With DFT-r2SCAN, we obtain for yttrium tin fluoride (YSnF7) (space group #4) a static k value of 6.

Calculations on magnesium chromium nitride (Mg3CrN4) (space group #31) with DFT-r2SCAN yield a static k value of 11.

With DFT-r2SCAN, we obtain for lanthanum zinc aluminum sulfide (La3ZnAlS7) (space group #173) a static k value of 15.

Calculations on Ca2Mn(PO4)2·2H2O (space group P-1) with r²SCAN+U and HSE06 yield a static k value of 8.

Calculations on manganese iron tantalum oxide (Mn2FeTaO6) (space group #146) with r²SCAN+U and HSE06 yield a static k value of 26.

With DFT-r2SCAN, we obtain for BaMo2TeO9 (space group P21) a static k value of 21.

With DFT-r2SCAN, we obtain for monoclinic zinc molybdenum oxide a static k value of 20. Measurements on ZnMoO4 (P-1) find a static permittivity of 8.67 (ceramic, microwave frequency).

Calculations on BeSiAsP (space group Cc) with DFT-r2SCAN yield a static k value of 10.